Computed values

zincblende GaAs in No. 216, Se-vacancy pair (Se_As–Vac_Ga), charge 0, spin 1, about Cs symmetry, nucleus: As with 4 Ga at 2.45 to 2.47 Å, 4.06 Å from the atom with the most spin, mean of 2 alike by HSE06 (remark: the ground state is unsure; the isotropic part lacks core polarization; in a test radical the isotropic part was over 25% off the all-electron value) => ⁷⁵As isotropic hyperfine coupling constant a_iso 7.77 MHz, ⁷⁵As anisotropic hyperfine constant b (A∥ = a + 2b) 8.24 MHz